First-principles data

formula & system & theory & remark & result \\
\hline
Si cluster model SiH(SiH3)2-H undergoing Si-H oxidation by aqueous HO2⁻ & stepwise oxidative pathway, 1 M etchant, 6 added explicit waters & r2SCAN-D4/SMD//B3LYP-D4 & this method missed its lab check & Gibbs free energy barrier at 25 °C (largest rise from the reactants or any preceding minimum) 46.8 kJ mol⁻¹; log10 k (Eyring, per bond, k in s⁻¹, 25 °C, 1 M etchant) 4.6 \\
aqueous cleavage of the Si-O bond of Si(OH)3-OH by water (helped by NH4⁺) & 3 extra explicit H2O, [etchant] = 1 M, associative alternative to the lowest pathway found & DLPNO-CCSD(T)/CBS//B3LYP-D4 plus ωB97M-V/SMD solvation & this method missed its lab check & Gibbs free energy barrier at 25 °C (largest rise from the reactants or any preceding minimum) 99.3 kJ mol⁻¹ \\
hydrolysis of the Cd–Se bond in the CdSe cluster model Cd(OH)(H2O)2-SeH by H2O in aqueous solution & hydrolytic cleavage in neat water with 3 additional explicit waters & ωB97M-V/C-PCM//B3LYP-D4 & this method missed its lab check; the metal has fewer neighbors than in many solids, so may react far more easily than its film; the metal may hold too few waters; ωB97M-V's barriers on metals are below measured ones & Gibbs free energy barrier at 25 °C (largest rise from the reactants or any preceding minimum) 64.9 kJ mol⁻¹; log10 of the Eyring rate constant per bond (s⁻¹) in pure water at 25 °C 1.4 \\
hydrolysis of the Zr–O bond in the ZrO2 cluster model ZrF3-OZr(OH)3 by H2O in aqueous solution & hydrolytic cleavage in neat water with 3 additional explicit waters & r2SCAN-D4/SMD//B3LYP-D4 & this method missed its lab check; the metal has fewer neighbors than in many solids, so may react far more easily than its film; the metal may hold too few waters; ωB97M-V's barriers on metals are below measured ones; forms with a further bridge, which can be much lower, were left out & Gibbs free energy barrier at 25 °C (largest rise from the reactants or any preceding minimum) 46.2 kJ mol⁻¹; log10 of the Eyring rate constant per bond (s⁻¹) in pure water at 25 °C 4.7 \\
HF attack on a Ge(SiH3)(OH)2-SiH3 cluster representing SiGe with Ge–Si bond rupture in aqueous medium & extra explicit waters: 6, etchant: 1 M, mechanism: direct (no adduct), path: alternative to the lowest found & ωB97M-V/SMD//B3LYP-D4 & this method missed its lab check; ωB97M-V's barriers for Ge and SiGe are far above those from measured etch rates & Gibbs free energy barrier at 25 °C (largest rise from the reactants or any preceding minimum) 147.1 kJ mol⁻¹ \\
reaction in water in which H2O2, acting with HF, oxidizes the Si–Ge bond of SiH(OH)2-GeH3 (a molecular model of SiGe) & 3 additional explicit water molecules, 1 M preassociated etchant, stepwise oxidation & r2SCAN-D4/SMD//B3LYP-D4 & this method missed its lab check; ωB97M-V's barriers for Ge and SiGe are far above those from measured etch rates & Gibbs free energy barrier at 25 °C (largest rise from the reactants or any preceding minimum) 53.5 kJ mol⁻¹; common logarithm of the transition-state theory (TST) rate per bond per second with 1 molar pre-associated etchant at 25 °C 3.4 \\
Ge-Si bond breaking by H2O, with assistance from NH3, in the water-solvated Ge(SiH3)3-SiH3 cluster model of SiGe & 1 M etchant, +3 explicit H2O, direct reaction, no adduct formed & PBE0-D3(BJ)/SMD//B3LYP-D4 & this method missed its lab check; ωB97M-V's barriers for Ge and SiGe are far above those from measured etch rates & Gibbs free energy barrier at 25 °C (largest rise from the reactants or any preceding minimum) 174.1 kJ mol⁻¹; log10 k (Eyring, per bond, k in s⁻¹, 25 °C, 1 M etchant) -17.7 \\
hydrolytic scission of the Si–N linkage of Si(OSiH3)(NH2)2-NHSiH3, a molecular model of silicon oxynitride, facilitated by H3PO4 in aqueous medium & associative attack at 1 molar etchant, with 3 more water molecules included explicitly & r2SCAN-D4/SMD//B3LYP-D4 & this method missed its lab check; probably overstates the barrier, as another protonated group would leave first; another of the molecules may react from a side branch more easily; ωB97M-V's Si-N barriers are far below those from measured etch rates & Gibbs free energy barrier at 25 °C (largest rise from the reactants or any preceding minimum) 55.2 kJ mol⁻¹; log10 k (Eyring, per bond, k in s⁻¹, 25 °C, 1 M etchant) 3.1 \\
HF attack on a Sn(OH)-OSnOH cluster representing SnO with Sn–O bond rupture in aqueous medium & pathway with the entering group first bound to the metal, at 1 M etchant with 3 more explicit waters & ωB97M-V/C-PCM//B3LYP-D4 & this method missed its lab check; rough, as its top isn't a saddle; the metal has fewer neighbors than in many solids, so may react far more easily than its film; the metal may hold too few waters; ωB97M-V's barriers on metals are below measured ones; forms with a further bridge, which can be much lower, were left out & Gibbs free energy barrier at 25 °C (largest rise from the reactants or any preceding minimum) 33.3 kJ mol⁻¹; log10 k (Eyring, per bond, k in s⁻¹, 25 °C, 1 M etchant) 7.0 \\
the aqueous oxidation of the Si-H bond of SiH3-H by ClO⁻ & 3 further explicit waters, etchant at 1 mol/L, an alternative to the lowest path found, one-step oxidation & PBE0-D3(BJ)/SMD//B3LYP-D4 & this method missed its lab check; only the oxidant's O transfer was searched, and its Cl transfer may be much faster & Gibbs free energy barrier at 25 °C (largest rise from the reactants or any preceding minimum) 78.8 kJ mol⁻¹ \\
the aqueous cleavage of the Ti-N bond of Ti(OH)3-NHTi(OH)3 (a cluster model of the oxidised surface of a nitride of Ti) by HF & 3 further explicit waters, etchant at 1 mol/L, a path on which the metal first binds the new group & ωB97M-V/SMD//B3LYP-D4 & this method missed its lab check; rough, as its top isn't a saddle; the metal has fewer neighbors than in many solids, so may react far more easily than its film; the metal may hold too few waters; ωB97M-V's barriers on metals are below measured ones; forms with a further bridge, which can be much lower, were left out & Gibbs free energy barrier at 25 °C (largest rise from the reactants or any preceding minimum) 25.4 kJ mol⁻¹; log10 k (Eyring, per bond, k in s⁻¹, 25 °C, 1 M etchant) 8.3 \\
cleavage of the Si–O bond in Si(OSiH3)2(CH3)-OSiH3, a molecular model of low-k organosilicate glass, by aqueous HF + H3O⁺ & 3 additional explicit waters, 1 M preassociated etchant, second alternative path, associative mechanism & r2SCAN-D4/SMD//B3LYP-D4 & this method missed its lab check & Gibbs free energy barrier at 25 °C (largest rise from the reactants or any preceding minimum) 85.8 kJ mol⁻¹ \\
the aqueous cleavage of the Si-O bond of Si(OH)2F-OSi(OH)3 (a cluster model of SiO2) by water & 6 further explicit waters, in pure water, associative path & ωB97M-V/SMD//B3LYP-D4 & this method missed its lab check & Gibbs free energy barrier at 25 °C (largest rise from the reactants or any preceding minimum) 42.1 kJ mol⁻¹; log10 of the Eyring rate constant per bond (s⁻¹) in pure water at 25 °C 5.4 \\
H3PO4 attack on a Ga(OH)2(H2O)-PH2 cluster representing GaP with Ga–P bond rupture in aqueous medium & pathway with the entering group first bound to the metal, at 1 M etchant with 6 more explicit waters & ωB97M-V/SMD//B3LYP-D4 & this method missed its lab check; the metal has fewer neighbors than in many solids, so may react far more easily than its film; the metal may hold too few waters; ωB97M-V's barriers on metals are below measured ones & Gibbs free energy barrier at 25 °C (largest rise from the reactants or any preceding minimum) 69.0 kJ mol⁻¹; log10 k (Eyring, per bond, k in s⁻¹, 25 °C, 1 M etchant) 0.7 \\
the aqueous oxidation of the Si-Si bond of SiF3-SiH2F (a cluster model of silicon) by HO2⁻ & 3 further explicit waters, etchant at 1 mol/L, multistep oxidation & ωB97M-V/C-PCM//B3LYP-D4 & this method missed its lab check & Gibbs free energy barrier at 25 °C (largest rise from the reactants or any preceding minimum) 46.8 kJ mol⁻¹; log10 k (Eyring, per bond, k in s⁻¹, 25 °C, 1 M etchant) 4.6 \\
the aqueous cleavage of the Si-O bond of Si(CH3)(OH)2-OSi(OH)3 (a cluster model of a low-k organosilicate) by HF with H3PO4 & 3 further explicit waters, etchant at 1 mol/L, its parts already together, associative path & PBE0-D3(BJ)/SMD//B3LYP-D4 & this method missed its lab check & Gibbs free energy barrier at 25 °C (largest rise from the reactants or any preceding minimum) 59.3 kJ mol⁻¹; common logarithm of the transition-state theory (TST) rate per bond per second with 1 molar pre-associated etchant at 25 °C 2.4 \\